freestanding polar orthorhombic (Pmn2_1) HfO2 (010) slab with 6 cation layers, clean slab, indexed to a 3.4 × 5.1 × 3.8 Å bulk cell by r2SCAN+rVV10 (remark: not checked against measurements) → layer-averaged bond length for cation layer 1 (layer 1 outermost, both faces averaged) 2.064 Å, layer-averaged bond length for cation layer 2 (layer 1 outermost, both faces averaged) 2.112 Å, layer-averaged bond length for cation layer 3 (layer 1 outermost, both faces averaged) 2.127 Å
a free-standing (001) film of 6 cation layers cut from tetragonal (P42/nmc) ZrO2, indexed on a 3.6 × 3.6 × 5.2 Å cell, at +1.5% biaxial strain, bare by r2SCAN+rVV10 (remark: not checked against measurements; it may have no barrier to the lower form; only metastable) → layer-averaged bond length for cation layer 1 (layer 1 outermost, both faces averaged) 2.052 Å, layer-averaged bond length for cation layer 2 (layer 1 outermost, both faces averaged) 2.115 Å, layer-averaged bond length for cation layer 3 (layer 1 outermost, both faces averaged) 2.145 Å
freestanding (-111)-oriented monoclinic Hf0.5Zr0.5O2 (P21/c) thin film with a thickness of 10 cation layers, bare, with alternating planes of hafnium and zirconium by r2SCAN+rVV10 (remark: not checked against measurements) → mean cation–anion bond length in cation layer 1 (numbered from the higher-vacuum-level side) 2.115 Å, mean cation–anion bond length in cation layer 2 (numbered from the higher-vacuum-level side) 2.134 Å, mean cation–anion bond length in cation layer 3 (numbered from the higher-vacuum-level side) 2.134 Å, mean cation–anion bond length in cation layer 4 (numbered from the higher-vacuum-level side) 2.134 Å, mean cation–anion bond length in cation layer 5 (numbered from the higher-vacuum-level side) 2.134 Å, mean cation–anion bond length in cation layer 6 (numbered from the higher-vacuum-level side) 2.134 Å